DFT results

[DFT (r2SCAN)] IrAl [Pm3̄m], freestanding [100]-oriented nanowire, 1.47 nm in diameter,, 38 atoms per unit cell, composition Al₁₉Ir₁₉: mean change in bond length after relaxation, relative to the as-cut structure = -0.4 %, maximum wire width measured from nucleus to nucleus = 13.9 Å
[HSE06 on r2SCAN geometries] amorphous InGaZnO_x (In/Ga/Zn molar ratio 1/1/2), Ga atom (bonded to 4 O at 1.82 to 1.88 Å), sample 5, generated by quenching, no defect introduced (remark: such values missed their lab check; a learned potential made the glass): ⁷¹Ga C_Q = -11.7 MHz